Simulation summary

[r²SCAN+rVV10] vitreous InGaZnO4, reaction Ga-O + CH3OH → Ga-OCH3 + H-O of one molecule with one Ga-O bond, at one 1.86 Å bond picked as typical, with the attacked Ga bonded to 5 O, and the leaving O to 2 Ga, 1 In and 1 Zn at angles of 91°, 100° and 158° to the bond, before the molecule comes (remark: a learned potential made the glass): Bader atomic charge Q of the attacked gallium centre = 1.92 e, Bader effective charge of the departing O atom = -1.32 e
[r²SCAN+rVV10] amorphous Ga2O3, reaction Ga-O + NH3 → Ga-NH2 + H-O of one molecule with one Ga-O bond, at one 1.78 Å bond picked for a low transition state, with the attacked Ga bonded to 4 O, and the leaving O to 2 Ga at an angle of 140° to the bond, in the product (remark: a learned potential made the glass; other bonds change too; the attacked bond doesn't fully break): Bader atomic charge Q of the attacked gallium centre = 1.93 e, Bader effective charge of the departing O atom = -1.32 e, QTAIM charge of the molecule's N atom = -1.36 e, net atomic charge of the transferred H from Bader analysis = 0.64 e